crystal	symmetry	functional	formation enthalpy [eV per atom]	experiment
Sr2Cd6Sn3 intermetallic	P-62m, no. 189	PBEsol	-0.32	-
ZrZn	Pm-3m	LDA	-0.30	-
sodium cerium manganese oxide (Na2CeMnO4)	P2/m, no. 10	r2SCAN+U	-2.52	-
ZnPrSbO	P4/nmm, no. 129	HSE06	-1.77	-
cadmium polonide (CdPo)	F-43m, no. 216	HSE06	-0.41	-
thallous selenide (Tl2Se)	P-3m1, no. 164	rev-vdW-DF2	-0.34	Tl2Se (tetragonal, P4/n): formation enthalpy = -93.3 kJ/mol (298 K)
2H-TaSe2	P63/mmc	r2SCAN+rVV10	-0.94	-
MnAs2O6	P-31m, no. 162	r²SCAN	-1.53	-
Na2Au5Sn3 intermetallic	P-4m2, no. 115	r²SCAN	-0.21	-
Zr2Fe3Al intermetallic	P6_3/mmc, no. 194	r²SCAN	-0.31	-
thallium cadmium triiodide (TlCdI3)	Pnma, no. 62	r²SCAN	-0.74	-
AcNbO4	I41/a	r²SCAN	-3.42	-